Q: What does r2SCAN give for NbOI2-type monolayer NbOI2 (in a form with no polar shift, on its own relaxed lattice) (remark: not checked against measurements)?
A: The relative energy (polar phase set to zero) is 18.63 meV per 8-atom cell.

Task: estimate the r2SCAN+rVV10 result for the reaction H2(g) + Cl* → H* + HCl(g) (exchange with a surface group; the two bonds swap partners) at a surface Si atom on Cl-covered Si(110) (1.25 nm² cell) (remark: not checked against measurements; a higher saddle may lie on the way; includes the strain of a crowded layer).
Answer: forward reaction barrier from the adsorbed state 1.86 eV, transition-state energy relative to the separated reactants 1.83 eV and barrier for the back reaction of the adsorbed products 1.71 eV

Q: What does RPBE//rev-vdW-DF2 give for the reaction Ni(iPr-dad)* + O* → Ni(CH3CH(CH3)NCHCHNC(CH3)CH3)* + OH* on Ni(111) (iPr-dad: 1,4-diisopropyl-1,4-diazabutadiene) (remark: this method puts whole depositions too far uphill)?
A: The energy change of the surface reaction, each species adsorbed on its own is 0.26 eV.

Q: What does CCSD(T) with measured sublimation enthalpies and rev-vdW-DF2's formation energy of the solid give for the reaction TiCl4(g) + 5/2 SiHCl3(g) + 3/2 H2(g) → TiSi(s) + 3/2 SiCl4(g) + 11/2 HCl(g)?
A: The ΔH_298K for the reaction is 3.65 eV.

Q: What does r2SCAN give for a Zn atom (with a share of the trapped electrons; neighbours O at 2.05, 2.14 and 2.14 Å; nearest metal Ga at 2.46 Å; 2.31 Å from the defect) at interstitial H (charge -1; as a hydroxyl; nearest metals Ga at 2.3 Å, Zn at 2.3 Å, Zn at 2.4 Å, Zn at 2.6 Å and Zn at 2.7 Å) in amorphous Ga-Zn-O with Ga:Zn = 1:2 (remark: not checked against measurements; a learned potential made the glass; metals trap two of the electrons, and in HSE06 such forms are almost never as stable as charge +1; includes a lasting rearrangement of the glass; without the cell's charged background, about 0.2 eV higher per unit of positive charge; with the core hole its sign may differ)?
A: The initial-state contribution to the Zn 1s binding energy shift from the average over Zn atoms in the defect-free film is 0.39 eV and the initial-state contribution to the Zn 1s binding energy shift, referenced to the same atom with no defect present is 0.32 eV.

Task: estimate the LAK with a full core hole on r2SCAN geometries result for an O atom (of a hydroxyl; neighbours Zn at 2.04 Å (which has 5 O), Zn at 2.05 Å (4 O), In at 2.14 Å (5 O); H at 0.991 Å; 0.99 Å from the defect) at interstitial H (charge +1; as a hydroxyl; nearest metals In at 2.5 Å, Zn at 2.5 Å, Zn at 2.5 Å, Zn at 2.7 Å and In at 2.8 Å) in a-In–Ga–Zn–O with cation ratio In:Ga:Zn = 1:1:4 (1 eV smearing, energy calibration from the experimental ZnO peak position) (remark: not checked against measurements; a learned potential made the glass; includes a lasting rearrangement of the glass).
Answer: oxygen K-edge photoabsorption cross section at peak 1 of 2 1.27 Mb and X-ray absorption cross-section σ at the 2nd of 2 O K-edge peaks 1.27 Mb

Task: estimate the transition-state theory on optB88-vdW//r2SCAN+rVV10 result for the reaction O-[C4H12NSi]* + Ru(dmpd)2 → O-Ru(dmpd)* + [C4H12NSi]dmpd (Ru(dmpd)2 = bis(2,4-dimethylpentadienyl)ruthenium) at a full inhibitor layer of bis(dimethylamino)dimethylsilane (bound by SiMe2(NMe2)2 + H* → SiC4H12N* + C2H7N; 0.7 per nm²) on SiOCH, modeled as methylated amorphous SiO2 with 2.8 Si-CH3 and 1.4 OH per nm² (1.45 nm² periodic slab, gas held at 10 Pa) (remark: not checked against measurements; from a constrained structure, not a true saddle; one patch of a glass that a learned potential made; the slab may have a lower form; with estimated vibrations).
Answer: log k (base 10, k in s⁻¹) for the surface reaction from the adsorbed state at 250 °C -30.4

Q: What does HSE06 give for a C dangling bond with three Si neighbors and an added H atom near the polar 4H-SiC/SiO2 interface (1.0 Å deep in 4H-SiC, interface 2, C-face (000-1) 4H-SiC/SiO2) (remark: one site in one model)?
A: The net spin moment, q = 0 is 0.00 Bohr magnetons.

Q: What does r2SCAN+rVV10 give for the reaction Zr-O + H2 → Zr-H + H-O of one molecule with one Zr-O bond in amorphous ZrO2 (at one 2.12 Å bond picked as typical, with the attacked Zr bonded to 7 O, and the leaving O to 3 Zr at angles of 107° and 108° to the bond) (remark: this method missed its lab check on reaction energies; a learned potential made the glass; other bonds change too; the search is unsure in glasses with a metal; the attacked bond doesn't fully break)?
A: The E(product) − E(empty glass) − E(free molecule) is 1.55 eV.

Q: What does HSE06 give for hydrogen interstitial (H_i) in a-In-Ga-Zn-O with In:Ga:Zn = 2:1:3 (mean across samples) (remark: a learned potential made the glass; not checked against measurements; the RPA puts such levels lower in energy)?
A: The E_CBM − ε(+1/-1) for the lowest-energy site at each q (hydride only at q = -1) is -1.00 eV.

Q: What does RPBE//r2SCAN+rVV10 give for the etch step *Zn + *OH + HF(g) → *Zn-F + H2O(g) (HF turning OH into H2O) on hydroxylated wurtzite ZnO(0001), with 5.6 bridging OH per nm² (1.08 nm² cell) (remark: not checked against measurements; the polar slab has an unscreened field)?
A: The E_rxn, isolated reactants to isolated products is -0.45 eV and the reaction energy ΔE = E(separated products) − E(separated reactants), best site found is -0.58 eV.

Task: estimate the HSE06 on r2SCAN geometries result for a Zn atom (bonded to 4 O; to 5 O without the defect; 3.39 Å from the defect) at an O vacancy holding one H (charge +1; as H on metal; the missing O was bonded to 1 Ga and 3 Zn; nearest metals Zn at 1.7 Å, Zn at 1.8 Å, Zn at 2.6 Å, Ga at 3.2 Å and Ga at 3.2 Å) in amorphous Ga-Zn-O with Ga:Zn = 1:1 (remark: such values missed their lab check; a learned potential made the glass; includes a lasting rearrangement of the glass; the sign means little, as η is near 1).
Answer: C_Q(⁶⁷Zn) -13.8 MHz

Q: What does RPBE on rescaled rev-vdW-DF2 geometries give for Zn substituting for one Al atom in the top layer of Al/Ni-terminated NiAl(110) (remark: the same calculation in rev-vdW-DF2 missed its lab check on pure metals)?
A: The formation energy of substitutional Zn on the Al site (referenced to the elemental solids) is 0.59 eV and the segregation energy relative to the equivalent site 4.2 Å below the surface (negative if this site is favored) is -0.18 eV.

Q: What does B2GP-PLYP-D3(BJ)//ωB97X-D3(BJ) give for the gas-phase dissociative electron attachment e⁻ + ZrEtCl3 → ZrEtCl2 + Cl⁻ (remark: not checked against measurements)?
A: The thermochemical threshold at 0 K is 1.64 eV.

Q: What does B2GP-PLYP-D3(BJ)//ωB97X-D3(BJ) give for the gas-phase dissociation P(OEt)3 → P(OEt)2 + OEt (remark: not checked against measurements; a structure keeps a stray imaginary mode)?
A: The 0 K bond dissociation energy is 3.90 eV.

Task: estimate the PBE0-D3(BJ)//ωB97X-D3(BJ) result for the gas-phase DEA channel (LiI)2 + e⁻ → LiI⁻ + LiI (remark: not checked against measurements).
Answer: thermochemical threshold at 0 K 1.13 eV

Task: estimate the rev-vdW-DF2//r2SCAN+rVV10 result for the reaction [C6H17N2Si]* + MoO2Cl2 → Cl* + [C6H17N2Si]MoO2Cl* at a full inhibitor layer of bis(dimethylamino)dimethylsilane (bound by SiMe2(NMe2)2 → SiC6H17N2* + ½ H2; 1.9 per nm²) on bare Ru(0001) (1.57 nm² cell) (remark: not checked against measurements).
Answer: ΔEr for forming the adsorbed products from the non-interacting reactants -0.72 eV

Task: estimate the LAK on r2SCAN geometries result for an O atom (bonded to 1 In and 3 Zn; 3.68 Å from the defect) at an O vacancy (charge +2; the missing O was bonded to 4 Zn; nearest metals Zn at 1.7 Å, Zn at 2.1 Å, Zn at 2.9 Å, Zn at 2.9 Å and Zn at 3.0 Å) in amorphous In-Zn-O with In:Zn = 1:5 (remark: such values missed their lab check; a learned potential made the glass).
Answer: ¹⁷O C_Q 4.12 MHz

Q: What does ωB97M-V//PBE0-D3(BJ) give for the gas-phase reaction CH2CHCHCCH2 → CH2CCHCCH + H2 (remark: this method missed its lab check on main-group barriers)?
A: The enthalpy of activation at 298 K for a single step is 357.3 kJ mol⁻¹.

Task: estimate the PBEsol ΔSCF on r2SCAN+rVV10 geometries result for a surface Ru atom (bonded to 6 Al and 4 Ru, and to C of the adsorbate; level with the adsorbate-free surface's top heavy atom; one of 2 alike) beside reacted CF (split into C (on Al and Ru) and F (on Al and Ru)) on bare RuAl(110) (coverage 1.00 per nm²) (remark: its lab check passed, but had no case like this; other products may be lower).
Answer: ruthenium 3d5/2 core-electron binding energy shift (ΔCEBE) from the same level in the substrate 0.46 eV

Task: estimate the ωB97X-D3(BJ) result for the reactant complex of the gas-phase abstraction Ru(Me-amd)2(CO)2 + H → Ru(CH3NC(CH3)NCH2)(Me-amd)(CO)2 + H2 (doublet; Me-amd: N,N'-dimethylacetamidinate).
Answer: r_C–H (bond cleaved in the reaction) 1.10 Å, Mayer bond order of the C–H bond broken in the reaction 0.94, interatomic distance for the H-H bond made in the reaction 3.55 Å and MBO(H–H) for the bond made in the reaction 0.00

Q: What does LC-ωPBE-D3(BJ)/SMD//B3LYP-D4 give for the aqueous cleavage of the Si-O bond of SiF3-OSi(NH2)3 (a cluster model of silicon oxynitride) by water (3 further explicit waters, in pure water, associative path) (remark: this method missed its lab check; a lower path may exist)?
A: The Gibbs free energy of activation ΔG‡ at 25 °C for the greatest climb from the reactants or any previously reached minimum is 60.3 kJ mol⁻¹ and the log10 of the per-bond transition state theory rate in s⁻¹ at 25 °C in pure H2O is 2.2.

Q: What does PBE0-D3(BJ)//ωB97X-D3(BJ) give for the gas-phase ligand exchange Pt(acac)2 + Al(CH3)3 → Pt(acac)(CH3) + Al(acac)(CH3)2 (acac: acetylacetonate) (remark: not checked against measurements; DFT didn't confirm the whole path; part of the path wasn't followed, so the barrier may be higher)?
A: The relative enthalpy ΔH of the singlet TS at 298 K (separated reactants as zero) is -15.7 kJ mol⁻¹.

Task: estimate the PBE0-D3(BJ) on r2SCAN+rVV10 geometries result for the reaction La-O + HF → La-F + H-O of one molecule with one La-O bond in amorphous La2Si2O7 (at one 2.51 Å bond picked as typical, with the attacked La bonded to 7 O, and the leaving O to 1 Si and 2 La at angles of 97° and 136° to the bond) (remark: a learned potential made the glass; the molecule falls apart with no barrier).
Answer: calculated HOMO–LUMO gap of the product cell at Γ 7.02 eV

Q: What does r2SCAN give for the Σ = 3 [1-10] (55-1)//(117) asymmetrical tilt boundary in NaCl-type TiC (remark: not checked against measurements)?
A: The work of separation relative to the crystal's relaxed free surfaces is 4.94 J m⁻² and the perfect-crystal cleavage energy for the planes of the boundary is 7.02 J m⁻².

Q: What does PBEsol on r2SCAN geometries give for Si on Ti's site in amorphous TiN (mean over sites) (remark: not checked against measurements; a learned potential made the glass; sites were chosen for an easy hop of the host's atom)?
A: The defect-pair binding energy with a neighbouring V_Ti (positive: attractive, negative: repulsive) is 0.38 eV, the migration barrier into a neighboring Ti vacancy is 0.95 eV and the vacancy-assisted diffusion activation energy measured from the Ti self-diffusion value (difference of migration barriers, less the binding to the vacancy) is -0.83 eV.

Task: estimate the harmonic transition-state theory on optB88-vdW//rev-vdW-DF2 result for Ta(NH2)I4(ads) → Ta(NH2)I3(ads) + I(ads) on ε-TaN(10-11) (N termination) (remark: the same calculation in rev-vdW-DF2 missed its lab check on barriers; the barrier may be far too high, as the path may not begin at the reactant's lowest pose).
Answer: log10 of the forward rate constant in s⁻¹ at 200 °C 5.3, log10 of the forward rate constant in s⁻¹ at 300 °C 6.5, log10 of the forward rate constant in s⁻¹ at 400 °C 7.3 and common logarithm of the rate constant of the back reaction in s⁻¹ per site, at 300 °C and unit coverages -4.8

Q: What does rev-vdW-DF2 give for the conversion of adsorbed MoCl4 and adsorbed SiCl3 into adsorbed MoCl3 and adsorbed SiCl4 on Si-terminated Mo3Si(110) (remark: further bonds break past the saddle)?
A: The r(Mo···Cl) of the scissile bond in the transition structure is 2.57 Å, the Cl–Si distance in the transition state, forming bond is 2.58 Å, the imaginary frequency of the transition state (magnitude, rigid slab) is 156 cm-1, the transition-state net Bader charge of the adsorbate is -1.77 e and the ZPVE correction to the forward barrier height is -0.02 eV.

Task: estimate the r2SCAN+rVV10 result for In single atom on defective free-standing 1H-WSe2 monolayer with one missing W atom (remark: this method missed its lab check).
Answer: E_ads at the most favorable site, referenced to the isolated atom, positive for binding 4.36 eV, penetration transition-state energy vs. free atom -2.51 eV, lowest-energy-site energy with respect to bulk indium -1.71 eV, transition-state energy of through-layer migration, bulk indium as reference 0.13 eV, energy at the most stable site relative to an adatom on the pristine sheet -3.53 eV and transition-state energy for passing through the sheet, relative to an adatom on the pristine sheet -1.69 eV

Task: estimate the r2SCAN+rVV10 result for hexafluoroacetylacetone (enol) adsorbed on bare anatase TiO2(101) (coverage 0.86 per nm², intact) (remark: at best metastable, as a reacted form is lower in r2SCAN+rVV10).
Answer: shortest F-Ti bond length between adsorbate and surface 2.49 Å, shortest O-Ti bond length between adsorbate and surface 1.93 Å, shortest C-O bond length between adsorbate and surface 1.43 Å, largest C-C bond length change, adsorbed minus free molecule 0.141 Å, largest change in C-O bond length on adsorption 0.093 Å and largest change in C-F bond length on adsorption 0.070 Å

Task: estimate the r2SCAN with HSE06 band edges result for interstitial Ti in zinc-blende ZnSe in F-43m (remark: a lower state may be missing; a further charge may be stable).
Answer: lowest thermodynamically stable charge state 0.00 e

Q: What does TASK give for an N vacancy near the interface of Si3N4 on Si(111) (1.2 Å into the amorphous Si3N4 from interface 2, at a site bonded to 3 Si) (remark: one site in one model; the same calculation in HSE06 missed its lab check)?
A: The trap energy ET − EV for the +1/0 transition, referenced to the Si valence band is 0.21 eV and the trap energy ET − EV for the 0/-1 transition, referenced to the Si valence band is 0.88 eV.